Computed values

iridium triiodide (IrI3) (Fddd)
functional: RPBE//rev-vdW-DF2
remark: not checked against measurements
harmonic free energy of formation at 200 °C (from solid Ir and I2 gas at 1 bar): 0.206 eV/atom
harmonic free energy of formation at 300 °C (from solid Ir and I2 gas at 1 bar): 0.268 eV/atom
harmonic free energy of formation at 400 °C (from solid Ir and I2 gas at 1 bar): 0.330 eV/atom

bare Ru(0001), RuO4 adsorbed on a full inhibitor layer of hexafluoroacetylacetone (enol) (bound by Hhfac → C5HO2F6* + ½ H2; 2.5 per nm²), less one molecule per cell,, 1.57 nm² cell
functional: r2SCAN+rVV10
shortest distance from the molecule's O to the surface's Ru: 1.87 Å
height of the precursor's Ru above the undisturbed layer's top heavy atom: -1.8 Å
net Bader charge of the adsorbed molecule: -1.29 e

the aqueous cleavage of the Ge-O bond of GeF3-OGe(OH)3 (a cluster model of GeO2) by H2O2 (keeping its O-O bond), 3 further explicit waters, etchant at 1 mol/L, an alternative to the lowest path found, associative path
functional: PBE0-D3(BJ)/SMD//B3LYP-D4
remark: this method missed its lab check; rough, as a constrained structure stands in for a saddle
Gibbs energy barrier at 25 °C (largest rise from the reactants or any minimum reached first): 40.3 kJ/mol

amorphous InGaZnO4 with a low mass density of 5.53 g cm⁻³, Ga atom (bonded to 4 O; 2.52 Å from the defect) at an O vacancy holding two H (charge 0; as two H on metals; the missing O was bonded to 1 In and 2 Ga; nearest metals Ga at 1.6 Å, In at 2.2 Å, Ga at 2.5 Å, Zn at 2.9 Å and Ga at 3.6 Å)
functional: r2SCAN
remark: not checked against measurements; a learned potential made the glass; with the core hole its sign may differ
initial-state Ga 1s binding-energy shift (relative to its element's mean in the defect-free film): 0.25 eV
initial-state Ga 1s binding-energy shift (relative to the same atom without the defect): 0.32 eV

bare monoclinic ZrO2(-111), ordered monolayer of the sulfonic acid C12H26O3S (R-SO3H → RSO3* + H*, R = dodecyl, H* on a surface anion), 4.51 molecules per nm², 2 per cell
functional: r2SCAN+rVV10 on rev-vdW-DF2 geometries
remark: not checked against measurements
reaction energy per molecule (from the uncoated surface and the gas, negative if favourable): -3.42 eV

glassy Si3N4, reaction Si-N + H2 → Si-H + H-N of one molecule with one Si-N bond, average of 3 typical bonds
functional: r2SCAN on r2SCAN+rVV10 geometries
remark: the same calculation in r2SCAN+rVV10 missed its lab check on reaction energies; a learned potential made the glass; many such bonds gave no path; at some sites the attacked bond doesn't fully break
reaction energy (from the free gas and the empty glass, negative if favourable): 1.37 eV

[TiO(C2F3O2)(OH)(H2O)3] (solvent: water), distorted octahedral, singlet, ligand bound by 1 carboxyl O; ligand, in any protonation state: trifluoroacetate
functional: B3LYP-D4/C-PCM with no outer waters
bond length from Ti to the ligand's carboxyl O: 2.110 Å
bond length from Ti to oxo: 1.645 Å
bond length from Ti to hydroxide: 1.868 Å
shortest bond length from Ti to water: 2.130 Å
longest bond length from Ti to water: 2.491 Å

amorphous mixed oxide of indium, gallium and zinc in the atomic proportions 1:1:4, O atom (bonded to 1 In, 2 Ga and 1 Zn; 3.97 Å from the defect) at an O vacancy holding one H (charge +1; as H on metal; the missing O was bonded to 1 In, 1 Ga and 1 Zn; nearest metals In at 1.8 Å, Zn at 2.5 Å, Ga at 2.6 Å, In at 3.2 Å and Zn at 3.4 Å)
functional: r2SCAN
remark: such values missed their lab check; a learned potential made the glass; the sign means little, as η is near 1
quadrupole coupling C_Q of ¹⁷O: -2.91 MHz
field-gradient asymmetry η: 0.91

bare Cu2O(111), ligand transfer O* + SF4 → O-SF3* + F*, which hands F to a top Cu atom (originally bonded to 1 O), 1.24 nm² cell
functional: r2SCAN+rVV10
F-Cu distance at the transition state (a bond that the reaction forms): 1.87 Å
S-O distance at the transition state (a bond that the reaction forms): 1.97 Å
S-F distance at the transition state (a bond that the reaction breaks): 2.00 Å
lower bound on the transition state's imaginary frequency: 110 cm-1

gaseous BMeEt, name: ethyl(methyl)boron
functional: binary-encounter-Bethe (BEB) theory on Hartree-Fock orbitals with an ωB97M-V threshold
remark: not checked against measurements
peak total electron-impact ionization cross section: 10.8 Å²
electron energy at the peak of the ionization cross section: 71 eV

an isolated pair of neutral Se and Br atoms, lowest electronic state found, spin-unrestricted
functional: scalar-relativistic r2SCAN
net number of unpaired spins (0.3 Å apart): 1
net number of unpaired spins (0.35 Å apart): 1
net number of unpaired spins (0.4 Å apart): 1
net number of unpaired spins (0.45 Å apart): 1
net number of unpaired spins (0.5 Å apart): 3
net number of unpaired spins (0.6 Å apart): 3

4H-carborundum, O interstitial (O_i), 4H polytype, charge +1, spin 1/2, about Cs symmetry, nucleus: C with 1 O at 1.39 Å and 2 Si at 1.81 Å, with the most spin
functional: HSE06
isotropic ¹³C hyperfine coupling a: 74.5 MHz
axial ¹³C hyperfine coupling b (A∥ = a + 2b): 70.0 MHz
net spin on the atom (in its Voronoi cell): 0.702 electrons
net s spin on the atom (in its PAW sphere): 0.023 electrons
net p spin on the atom (in its PAW sphere): 0.374 electrons

clean Ag(111) single-crystal surface, ordered monolayer of the carboxylic acid C13H26O2 (R-COOH → RCOO* + ½ H2, R = dodecyl), surface density 3.97 molecules per nm², 2 in each cell
functional: BEEF-vdW on rev-vdW-DF2 geometries
remark: not checked against measurements
reaction energy per molecule (from the uncoated surface and the gas, negative if favourable): -0.88 eV
work function of the uncoated surface: 4.67 eV

N atom adsorbed on the amorphous Al2O3 surface at 7.2 OH/nm², adsorbate loading of 0.90 per nm²
functional: r2SCAN+rVV10
remark: one small patch, and a learned potential made the glass; the surface is metastable, as it has a lower form; at best metastable, as a reacted form is lower in r2SCAN+rVV10; a bond of the surface opens
shortest bond from adsorbate N to surface Al: 1.87 Å
shortest bond from adsorbate N to surface O: 1.34 Å

pristine NiSi(010) in the Pnma setting with b as the smallest lattice parameter, surface Si atom (bonded to 4 Ni, and to C of the adsorbate; 0.1 Å above the adsorbate-free surface's top heavy atom) beside intact adsorbed CF2, coverage = 0.89/nm2
functional: r2SCAN on r2SCAN+rVV10 geometries
remark: the thin slab distorts; the surface is metastable, as it has a lower form; at best metastable, as a reacted form is lower; a bond of the surface opens
Bader charge of Si (ground state): 0.92 e
Bader charge of Si (with the core hole, counting its charge): 0.02 e

beta-gallium sesquioxide (C2/m), Ga-site Ca (CaGa), direction-averaged, octahedral Ga position, defect charge -1, N_defect = 1 x 10^20 cm^-3, carrier scattering of phonons omitted
functional: PBEsol (partly with r2SCAN force constants) + T-matrix and Boltzmann transport
remark: the same calculation in r2SCAN missed its lab check on dopants that give free carriers; the defect's scattering is probably a little low
lattice thermal conductivity at 200 K: 23.8 W/(m K)
lattice thermal conductivity at 400 K: 11.2 W/(m K)
lattice thermal conductivity at 600 K: 7.44 W/(m K)

clean (-111) surface of monoclinic HfO2, ordered monolayer of the carboxylic acid C7H6O2 (R-COOH → RCOO* + H*, R = phenyl, H* on a surface anion), surface density 2.29 molecules per nm², 1 in each cell
functional: rev-vdW-DF2
mean number of bonds to the surface: 2 per molecule
mean bond length from the molecule's O to the surface's Hf: 2.20 Å

zinc monoxide (ZnO), Cu interstitial (Cu_i), q = +1, w/o free-carrier scattering, directional avg.
functional: HSE06 (partly with r2SCAN force constants) + T-matrix and Boltzmann transport
remark: the same calculation in r2SCAN missed its lab check on dopants that give free carriers; the defect's scattering is probably a little low
threshold defect concentration (lowering the lattice thermal conductivity at 300 K by 10%): 1.1e+19 cm⁻³
threshold defect concentration (lowering the lattice thermal conductivity at 300 K by 50%): 1.9e+20 cm⁻³

α-quartz silicon(IV) oxide, C–Mg complex (CO–MgSi), charge -1, spin 1/2, about C1 symmetry, nucleus: Si with 3 O at 1.63 to 1.65 Å and 1 C at 1.79 Å, 1.79 Å from the atom with the most spin
functional: PBEsol on HSE06 geometries
remark: the isotropic part lacks core polarization
isotropic ²⁹Si hyperfine coupling a: 39.5 MHz
axial ²⁹Si hyperfine coupling b (A∥ = a + 2b): -5.88 MHz

orthorhombic (Pca2_1) Hf0.5Zr0.5O2(001) ferroelectric capacitor with W(110) electrodes at zero bias, 8 cation planes thick, ordered alloy, bcc W strained to fit the film, abrupt single-domain model, polarization counted from cubic fluorite, with 1/2 O removed and 1/2 F added for each outermost cation at its top interface, polarized toward the top interface, at the interface that the polarization points toward
functional: r2SCAN+rVV10
remark: not checked against measurements
greatest height of the film's O beyond its outermost cations: 0.44 Å

epitaxial Al strained to the in-plane lattice of Ir(111)
functional: RPBE
remark: the same calculation in r2SCAN+rVV10 missed its lab check on wetting
energy per atom to add monolayer 1 from the unstrained bulk metal (negative if it wets): -0.88 eV
energy per atom to add monolayer 2 from the unstrained bulk metal: -0.20 eV
energy per atom to add monolayer 3 from the unstrained bulk metal: 0.11 eV
change in surface energy from the first monolayer, against the bulk metal: -2.15 J/m²
binding energy per atom of the first monolayer against free atoms (positive if bound): 4.04 eV
energy per atom to bury the first monolayer under the substrate's top layer: -0.78 eV

vapor-phase SiF2 insertion into a bond of Zn(CH3)2 producing Zn(SiF2CH3)(CH3)
functional: CCSD(T)//ωB97X-D3(BJ)
reaction enthalpy at 298 K: -159.1 kJ/mol

gas-phase ion-pair process e⁻ + SbH2(SH) → SbH2⁺ + SH⁻ + e⁻
functional: r2SCAN-D4//ωB97X-D3(BJ)
remark: not checked against measurements
thermochemical threshold energy at 0 K: 9.12 eV

titanium trialuminide (TiAl3) (I4/mmm), interstitial Cl diffusion, at the highest saddle for diffusion within the (001) plane, Cl next to 5 Al and 2 Ti, host Al displaced off the lattice sites
functional: r2SCAN
remark: rough, from a coarse k-mesh
relaxation volume: 24.0 Å³